| formula | space group | case | theory | result |
|---|---|---|---|---|
| Al1 In2 La3 | P-3m1 | - | DFT (PBEsol) | resistivity times mean free path, ρλ (in the basal plane) 31.12 10⁻¹⁶ Ω m²; resistivity times mean free path, ρλ (along c) 31.72 10⁻¹⁶ Ω m²; Poisson's ratio (Hill average) 0.307; longitudinal speed of sound in a polycrystal 3.650 km/s; transverse speed of sound in a polycrystal 1.927 km/s; elastic Debye temperature 209.7 K |
| Ag1 Pt1 | P-6m2 | - | DFT (r2SCAN) | resistivity times mean free path, ρλ (in the basal plane) 7.299 10⁻¹⁶ Ω m²; resistivity times mean free path, ρλ (along c) 13.92 10⁻¹⁶ Ω m² |
| MoSi2-type Ti2Pd | I4/mmm | - | DFT (PBEsol) | resistivity times mean free path, ρλ (in the basal plane) 10.22 10⁻¹⁶ Ω m²; resistivity times mean free path, ρλ (along c) 13.67 10⁻¹⁶ Ω m² |
| Ca1 In1 Zn2 | P4/mmm | lattice parameters set to CaAu₂In values | DFT (r2SCAN) | resistivity times mean free path, ρλ (in the basal plane) 9.006 10⁻¹⁶ Ω m²; resistivity times mean free path, ρλ (along c) 7.970 10⁻¹⁶ Ω m² |
| Ag2 Au3 Sr1 | P6/mmm | - | DFT (PBEsol) | resistivity times mean free path, ρλ (in the basal plane) 17.84 10⁻¹⁶ Ω m²; resistivity times mean free path, ρλ (along c) 9.525 10⁻¹⁶ Ω m²; Poisson's ratio (Hill average) 0.340; longitudinal speed of sound in a polycrystal 3.517 km/s; transverse speed of sound in a polycrystal 1.731 km/s; elastic Debye temperature 210.9 K |
| As1 Au1 | I4/mmm | lattice parameters set to AuSb values | DFT (PBEsol) | resistivity times mean free path, ρλ (in the basal plane) 8.164 10⁻¹⁶ Ω m²; resistivity times mean free path, ρλ (along c) 14.09 10⁻¹⁶ Ω m² |
| Ag3 Ga1 La1 | I4mm | - | DFT (PBEsol) | resistivity times mean free path, ρλ (in the basal plane) 11.77 10⁻¹⁶ Ω m²; resistivity times mean free path, ρλ (along c) 12.65 10⁻¹⁶ Ω m²; Poisson's ratio (Hill average) 0.417 |
| Ti2ZrNi | P4/mmm | - | DFT (r2SCAN) | resistivity times mean free path, ρλ (in the basal plane) 11.58 10⁻¹⁶ Ω m²; resistivity times mean free path, ρλ (along c) 12.80 10⁻¹⁶ Ω m² |
| Mg2 Pd3 Zn1 | P4/mmm | - | DFT (PBEsol) | resistivity times mean free path, ρλ (in the basal plane) 14.07 10⁻¹⁶ Ω m²; resistivity times mean free path, ρλ (along c) 10.12 10⁻¹⁶ Ω m²; Poisson's ratio (Hill average) 0.322; longitudinal speed of sound in a polycrystal 4.797 km/s; transverse speed of sound in a polycrystal 2.458 km/s; elastic Debye temperature 333.2 K |
| HfTaSi2 | P4/mmm | - | DFT (r2SCAN) | resistivity times mean free path, ρλ (in the basal plane) 7.436 10⁻¹⁶ Ω m²; resistivity times mean free path, ρλ (along c) 7.761 10⁻¹⁶ Ω m² |
| Nb1 Ni1 Pt2 | I-4m2 | - | DFT (r2SCAN) | resistivity times mean free path, ρλ (in the basal plane) 12.49 10⁻¹⁶ Ω m²; resistivity times mean free path, ρλ (along c) 14.29 10⁻¹⁶ Ω m² |
| Ga1 Te1 Y2 | R-3m | - | DFT (r2SCAN) | resistivity times mean free path, ρλ (in the basal plane) 18.06 10⁻¹⁶ Ω m²; resistivity times mean free path, ρλ (along c) 71.59 10⁻¹⁶ Ω m² |
| P1 Sr1 Y2 | R-3m | lattice parameters set to CaY₂P values | DFT (PBEsol) | resistivity times mean free path, ρλ (in the basal plane) 18.02 10⁻¹⁶ Ω m²; resistivity times mean free path, ρλ (along c) 40.33 10⁻¹⁶ Ω m² |
| Ni1 Ru1 W2 | I4/mmm | - | DFT (r2SCAN) | resistivity times mean free path, ρλ (in the basal plane) 8.229 10⁻¹⁶ Ω m²; resistivity times mean free path, ρλ (along c) 10.89 10⁻¹⁶ Ω m² |
| Y2CuNi | P4/mmm | - | DFT (PBEsol) | resistivity times mean free path, ρλ (in the basal plane) 8.562 10⁻¹⁶ Ω m²; resistivity times mean free path, ρλ (along c) 9.599 10⁻¹⁶ Ω m²; Poisson's ratio (Hill average) 0.318; longitudinal speed of sound in a polycrystal 4.519 km/s; transverse speed of sound in a polycrystal 2.335 km/s; elastic Debye temperature 290.0 K |
| Nb2CuAl | I4/mmm | - | DFT (r2SCAN) | resistivity times mean free path, ρλ (in the basal plane) 8.288 10⁻¹⁶ Ω m²; resistivity times mean free path, ρλ (along c) 27.42 10⁻¹⁶ Ω m² |